{"formula": "bare Cu(111)", "case": "reaction [C6H6N]* + AlCl3 → Cl* + [C6H6N]AlCl2 at a full inhibitor layer of aniline (bound by aniline → C6H6N* + ½ H2; 5.4 per nm²), 1.48 nm² cell, gas at 10 Pa", "xc": "transition-state theory on optB88-vdW//r²SCAN+rVV10", "remark": "not checked against measurements; a lower path may exist; a surface atom is drawn up, over an unknown barrier; an inhibitor lifts off the surface, over an unknown barrier; from a constrained structure, not a true saddle; includes a rearrangement of the surface; the final products' energy is unknown; with estimated vibrations", "base-10 logarithm of the per-site net rate in s⁻¹ at 150 °C, assuming no competing reactions": -19.5, "base-10 logarithm of the per-site net rate in s⁻¹ at 250 °C, assuming no competing reactions": -15.7, "base-10 logarithm of the per-site net rate in s⁻¹ at 350 °C, assuming no competing reactions": -13.0}
{"formula": "amorphous Al2O3 with 7.2 OH/nm²", "case": "reaction O-H* + Ru(EtCp)(NC4H4) → O-Ru(NC4H4)* + EtCpH (Ru(EtCp)(NC4H4) = (ethylcyclopentadienyl)(pyrrolyl)ruthenium), 1.11 nm² slab cell, gas phase at 10 Pa", "xc": "transition-state theory on r²SCAN+rVV10", "remark": "this method missed its lab check on sticking probabilities; a lower path may exist; an upper limit; one patch of a glass that a learned potential made; the slab has a lower form", "base-10 logarithm of the per-site net rate in s⁻¹ at 150 °C, assuming no competing reactions": -20.6, "base-10 logarithm of the per-site net rate in s⁻¹ at 250 °C, assuming no competing reactions": -13.5, "base-10 logarithm of the per-site net rate in s⁻¹ at 450 °C, assuming no competing reactions": -8.4}
{"formula": "clean (110) facet of W", "case": "reaction Al(iBu)3 → C12H26Al* + H* (by C-H scission; Al(iBu)3 = triisobutylaluminium) at a full inhibitor layer of aniline (bound by aniline → C6H6N* + ½ H2; 2.7 per nm²), 1.48 nm² slab cell, gas phase at 10 Pa", "xc": "transition-state theory on optB88-vdW//r²SCAN+rVV10", "remark": "not checked against measurements; assumes that the H is carried off; with estimated vibrations", "base-10 logarithm of the per-site net rate in s⁻¹ at 150 °C, assuming no competing reactions": -8.9, "base-10 logarithm of the per-site net rate in s⁻¹ at 250 °C, assuming no competing reactions": -5.5, "base-10 logarithm of the per-site net rate in s⁻¹ at 350 °C, assuming no competing reactions": -5.2}
{"formula": "clean (100) surface of TiN", "case": "reaction [C5H7O2]* + Mo(C6H6)2 → [C5H7O2]Mo(C6H6)* + C6H6 at a full inhibitor layer of acetylacetone (enol) (bound by Hacac → C5H7O2* + ½ H2; 3.4 per nm²), less one molecule per cell,, lateral cell area: 1.78 nm²", "xc": "r²SCAN+rVV10", "remark": "not checked against measurements; a structure isn't fully relaxed; the top may be a constrained point on the way into the layer", "transition-state energy relative to the separated reactants [eV]": 0.83}
{"formula": "amorphous WO3 with a surface OH density of 4.1 per nm², a proxy for native tungsten oxide, with the product of O-H* + MoOF4 → O-MoOF3* + HF in place", "case": "reaction MoOF3* + H2 → MoHOF2* + HF, lateral cell area: 1.46 nm²", "xc": "r²SCAN+rVV10", "remark": "one patch of a glass that a learned potential made; the precursor's own reaction is doubtful", "d_TS(H–F) of the bond formed in the reaction [Å]": 1.16, "d_TS(Mo–H) of the bond formed in the reaction [Å]": 1.93, "interatomic H–H distance at the TS for a bond that breaks [Å]": 0.97, "Mo–F separation at the saddle point for the bond that breaks [Å]": 3.56, "lower bound on ν_imag of the transition state [1/cm]": 360, "ΔE_ZPE of the transition state with respect to the isolated reactants [eV]": 0.05}
{"formula": "amorphous HfO2 with 6.7 OH/nm²", "case": "reaction HfCl4 → HfCl3* + Cl* at a full inhibitor layer of benzotriazole (bound by benzotriazole + OH* → C6H4N3* + H2O; 4.2 per nm²), less one molecule per cell,, lateral cell area: 1.19 nm²", "xc": "HSE06-D3(BJ)//r²SCAN+rVV10", "remark": "not checked against measurements; from a constrained structure, not a true saddle; one patch of a glass that a learned potential made; the top may be a constrained point on the way into the layer", "transition-state energy relative to the separated reactants [eV]": -0.41, "change in transition-state energy due to the inhibitor (inhibited − uninhibited, most favorable site on each) [eV]": 1.95}
{"formula": "dimerized Ge(100)-(2×1) surface saturated with one H atom per dimer atom", "case": "reaction Si2H6 → SiH3* + SiH3*, 1.28 nm² slab cell, gas phase at 10 Pa", "xc": "transition-state theory on r²SCAN+rVV10", "remark": "this method missed its lab check on sticking probabilities; a lower path may exist; the product can fall back, so it assumes a further step that takes 1 s; with estimated vibrations", "base-10 logarithm of the per-site net rate in s⁻¹ at 150 °C, assuming no competing reactions": -24.9, "base-10 logarithm of the per-site net rate in s⁻¹ at 250 °C, assuming no competing reactions": -21.9, "base-10 logarithm of the per-site net rate in s⁻¹ at 350 °C, assuming no competing reactions": -20.2, "base-10 logarithm of the per-site net rate in s⁻¹ at 450 °C, assuming no competing reactions": -19.0}
{"formula": "disordered RuO2 layer on Ru(0001), with 3.8 OH per nm² (a model of ruthenium's native oxide)", "case": "reaction C6H6N* + H2O → aniline + OH* at a full inhibitor layer of aniline (bound by aniline + OH* → C6H6N* + H2O; 3.8 per nm²), 1.57 nm² cell", "xc": "rev-vdW-DF2//r²SCAN+rVV10", "remark": "r2SCAN+rVV10 missed its lab check on layers' densities and losses; its electronic state is in doubt; one patch of a glass that a learned potential made", "reaction energy with the products still adsorbed, referenced to the separated reactants [eV]": 0.15, "reaction energy from the separated reactants to the separated products [eV]": 0.86}
{"formula": "4H-SiC(0001), with one H on each top Si atom", "case": "(cyclopentadienyl)tris(dimethylamido)hafnium adsorbed, 0.98 nm² cell", "xc": "r²SCAN+rVV10", "remark": "on the hexagonally stacked one of this polytype's two terraces", "change in the cell's dipole moment on adsorption (positive if its positive end points outward) [e Å]": 0.05, "ΔE_ZPE of adsorption [eV]": 0.02, "harmonic adsorption entropy at 250 °C and 1 bar [J/(mol K)]": -206}
{"formula": "hydroxylated monoclinic ZrO2(-111), with 4.5 bridging OH per nm², carrying the product of O-H* + MoO2(acac)2 → O-MoO2(acac)* + Hacac", "case": "reaction MoO2(acac)* + H2 → MoHO2* + Hacac, 1.33 nm² slab cell, gas phase at 10 Pa", "xc": "transition-state theory on r²SCAN+rVV10", "remark": "not checked against measurements", "log10 k_des (k_des in s⁻¹) for the gaseous product at 250 °C": 10.7, "log10 of the reactive uptake coefficient at 250 °C": -15.7}
{"formula": "bare Mo(110)", "case": "reaction C4H11OSi* → CH3* + C3H8OSi* at a full inhibitor layer of methoxytrimethylsilane (bound by SiMe3(OMe) → SiC4H11O* + ½ H2; 2.6 per nm²), 1.54 nm² cell", "xc": "rev-vdW-DF2//r²SCAN+rVV10", "remark": "r2SCAN+rVV10 missed its lab check on layers' densities and losses; other bonds change too; the products may lie far above their lowest places", "ΔE_rxn to the adsorbed products [eV]": 0.07}
{"formula": "bare Pt(111)", "case": "reaction Hf(NMe2)4 → Hf(NMe2)3* + NMe2* (Hf(NMe2)4 = tetrakis(dimethylamido)hafnium) at a full inhibitor layer of butylphosphonic acid (bound by BuPO3H2 → PC4H10O3* + ½ H2; 4.8 per nm²), less one molecule per cell,, 1.67 nm² cell", "xc": "optB88-vdW//r²SCAN+rVV10", "remark": "not checked against measurements; a surface atom is drawn up, over an unknown barrier; from a constrained structure, not a true saddle; the reference layer relaxed to a lower form", "transition-state energy relative to the separated reactants [eV]": 2.55, "transition-state energy relative to the adsorbed state [eV]": 4.07, "change in transition-state energy due to the inhibitor (inhibited − uninhibited, most favorable site on each) [eV]": 5.21}
{"formula": "amorphous Ta2O5 with 4.7 OH per nm², carrying the product of Ru(chd)(CO)3 → Ru(chd)(CO)2* + CO", "case": "H2 adsorbed, 1.27 nm² cell", "xc": "ωB97M-V//r²SCAN+rVV10", "remark": "not checked against measurements; one patch of a glass that a learned potential made; the precursor's own reaction is doubtful; the slab has a lower form", "molecular E_ads, negative for exothermic adsorption [eV]": -0.11}
{"formula": "rutile SnO2(110) terminated by 4.7 terminal and 4.7 bridging OH groups per nm²", "case": "reaction Ru(tmm)(CO)3 → Ru(tmm)(CO)2* + CO (Ru(tmm)(CO)3 = tricarbonyl(trimethylenemethane)ruthenium) at a full inhibitor layer of (dimethylamino)trimethylsilane (bound by SiMe3(NMe2) + H* → SiC3H9* + C2H7N; 2.3 per nm²), less one molecule per cell,, lateral cell area: 1.29 nm²", "xc": "r²SCAN+rVV10", "remark": "an unconfirmed saddle; sensitive to the slab's thickness", "partial charge of the reacting O atom at the transition state from Bader analysis [e]": -1.25, "partial charge of the reacting Ru atom at the transition state from Bader analysis [e]": 0.88, "partial charge of the reacting C atom at the transition state from Bader analysis [e]": 1.10}
{"formula": "Co native oxide surface model: wurtzite CoO(0001), 5.7 OH/nm², all bridging", "case": "reaction Ru(tmm)(CO)3 → Ru(tmm)(CO)2* + CO (Ru(tmm)(CO)3 = tricarbonyl(trimethylenemethane)ruthenium) at a full inhibitor layer of aniline (bound by aniline + OH* → C6H6N* + H2O; 3.6 per nm²), less one molecule per cell,, 1.40 nm² slab cell, gas phase at 10 Pa", "xc": "transition-state theory on rev-vdW-DF2//r²SCAN+rVV10", "remark": "not checked against measurements; from a constrained structure, not a true saddle; other bonds change too; this method nearly closes the oxide's gap; with estimated vibrations", "base-10 logarithm of the per-site net rate in s⁻¹ at 150 °C, assuming no competing reactions": -8.6, "base-10 logarithm of the per-site net rate in s⁻¹ at 250 °C, assuming no competing reactions": -7.0, "base-10 logarithm of the per-site net rate in s⁻¹ at 350 °C, assuming no competing reactions": -6.0}
{"formula": "amorphous SiO2 with 4.1 OH/nm²", "case": "reaction O-H* + HfCl4 → O-HfCl3* + HCl at a full inhibitor layer of (dimethylamino)dimethyl(octyl)silane (bound by SiMe2(nOct)(NMe2) + H* → SiC10H23* + C2H7N; 2.8 per nm²), 1.45 nm² slab cell, gas phase at 10 Pa", "xc": "transition-state theory on optB88-vdW//r²SCAN+rVV10", "remark": "not checked against measurements; one patch of a glass that a learned potential made; the slab has a lower form; with estimated vibrations", "base-10 logarithm of the per-site net rate in s⁻¹ at 150 °C, assuming no competing reactions": -19.9, "base-10 logarithm of the per-site net rate in s⁻¹ at 250 °C, assuming no competing reactions": -16.3, "base-10 logarithm of the per-site net rate in s⁻¹ at 350 °C, assuming no competing reactions": -13.8}
{"formula": "AlN(0001), with NH2 on three in four of the top Al atoms and NH3 on the rest, carrying the product of N-H* + Ru(cymene)(chd) → N-Ru(cymene)(chd·H)*", "case": "reaction Ru(cymene)(chd·H)* + H2 → RuH(cymene)* + chd·H2, lateral cell area: 1.00 nm²", "xc": "rev-vdW-DF2//r²SCAN+rVV10", "remark": "not checked against measurements; the polar slab has an unscreened field; the precursor's own reaction is doubtful", "reaction energy with the products still adsorbed, referenced to the separated reactants [eV]": -0.82, "reaction energy from the separated reactants to the separated products [eV]": -0.04, "overall energy change from isolated reactants to isolated products (with annealing of the surface) [eV]": -0.44, "by-product desorption energy [eV]": 0.78}
{"formula": "hydroxylated hexagonal La2O3(0001), with 10.0 OH per nm²", "case": "MoOCl4 adsorbed, 1.20 nm² cell", "xc": "r²SCAN+rVV10", "remark": "includes a surface proton's move; the adsorbed molecule has a nearly broken bond; the slab has a lower form; the surface has many forms, and lower ones may exist", "d_min(Mo_molecule–O_surface) [Å]": 1.77, "d_min(Cl_molecule–La_surface) [Å]": 3.09, "d_min(Cl_molecule–H_surface) [Å]": 2.11, "largest relative Mo–Cl bond length change (elongation) in the adsorbed molecule [%]": 24, "q_Bader of the adsorbed molecule [e]": -0.66}
{"formula": "clean (0001) facet of Ru", "case": "reaction C3H8ClSi* → CH2* + C2H6ClSi* at a full inhibitor layer of chlorotrimethylsilane (bound by SiMe3Cl → SiC3H8Cl* + ½ H2; 2.5 per nm²), lateral cell area: 1.57 nm²", "xc": "transition-state theory on r²SCAN+rVV10", "remark": "this method missed its lab check on layers' densities and losses; some of the layer's molecules broke further as it was packed; the products may lie far above their lowest places; with estimated vibrations", "base-10 logarithm of the reverse rate coefficient in s⁻¹ at 250 °C": 9.9}
{"formula": "dimerized Si(100)-(2×1) surface saturated with one Cl atom per dimer atom", "case": "reaction MoCl5 → MoCl4* + Cl* (opening one of the surface's Si-Si bonds), lateral cell area: 1.18 nm²", "xc": "rev-vdW-DF2//r²SCAN+rVV10", "remark": "r2SCAN+rVV10 missed its lab check on barriers; a spin crossing wasn't calculated", "transition-state energy relative to the adsorbed state [eV]": 1.78, "transition-state energy relative to the separated reactants [eV]": 1.43}
{"formula": "bare Co(0001)", "case": "reaction Hf(NMe2)4 → Hf(NMe2)3* + NMe2* (Hf(NMe2)4 = tetrakis(dimethylamido)hafnium) at a full inhibitor layer of butylphosphonic acid (bound by BuPO3H2 → PC4H10O3* + ½ H2; 5.4 per nm²), less one molecule per cell,, 1.47 nm² cell, gas at 10 Pa", "xc": "transition-state theory on rev-vdW-DF2//r²SCAN+rVV10", "remark": "not checked against measurements; a structure isn't fully relaxed; from a constrained structure, not a true saddle; the final products' energy is unknown; the inhibitors move aside, over an unknown barrier; with estimated vibrations", "base-10 logarithm of the per-site net rate in s⁻¹ at 150 °C, assuming no competing reactions": -67.0, "base-10 logarithm of the per-site net rate in s⁻¹ at 250 °C, assuming no competing reactions": -55.2, "base-10 logarithm of the per-site net rate in s⁻¹ at 350 °C, assuming no competing reactions": -47.2}
{"formula": "hydroxylated w-ZnO(0001) with 5.6 bridging OH nm⁻²", "case": "reaction Hf(NMe2)4 → Hf(NMe2)3* + NMe2* (Hf(NMe2)4 = tetrakis(dimethylamido)hafnium) at a full inhibitor layer of (dimethylamino)trimethylsilane (bound by SiMe3(NMe2) + H* → SiC3H9* + C2H7N; 2.8 per nm²), less one molecule per cell,, lateral cell area: 1.44 nm²", "xc": "rev-vdW-DF2//r²SCAN+rVV10", "remark": "not checked against measurements; a lower path may exist; a surface atom is drawn up, over an unknown barrier; from a constrained structure, not a true saddle; the polar slab has an unscreened field; the top may be a constrained point on the way into the layer", "transition-state energy relative to the separated reactants [eV]": 0.04, "change in transition-state energy due to the inhibitor (inhibited − uninhibited, most favorable site on each) [eV]": 2.54}
{"formula": "bare NiSi(010) slab cut from the Pnma cell with b as its shortest edge", "case": "bis(ethylcyclopentadienyl)ruthenium adsorbed on a full inhibitor layer of (dimethylamino)trimethylsilane (bound by SiMe3(NMe2) → SiC5H14N* + ½ H2; 0.9 per nm²), lateral cell area: 1.13 nm²", "xc": "transition-state theory on rev-vdW-DF2//r²SCAN+rVV10", "remark": "not checked against measurements; the slab has a lower form; with estimated vibrations", "Arrhenius E_a for molecular desorption at 250 °C [eV]": 0.98, "log10 of the rate coefficient for molecular desorption in s⁻¹ at 150 °C": 6.5, "log10 of the rate coefficient for molecular desorption in s⁻¹ at 250 °C": 8.8, "log10 of the rate coefficient for molecular desorption in s⁻¹ at 350 °C": 10.3}
{"formula": "uncovered cubic TaN(100) in a distorted form", "case": "reaction aniline → C6H6N* + H* (by C-H scission, on the surface's metal atoms), 1.54 nm² slab cell, gas phase at 10 Pa", "xc": "transition-state theory on optB88-vdW//r²SCAN+rVV10", "remark": "r2SCAN+rVV10 missed its lab check on sticking probabilities; a structure isn't fully relaxed; its electronic state is in doubt; the ideal slab's distortion is peculiar to this cell", "Arrhenius E_a of the reaction from the adsorbed state at 250 °C [eV]": 1.19, "log10(k/s⁻¹) from the adsorbed state at 250 °C": 2.2, "base-10 logarithm of the reverse rate coefficient in s⁻¹ at 250 °C": -0.5, "log10 of the reactive uptake coefficient at 250 °C": 0.0}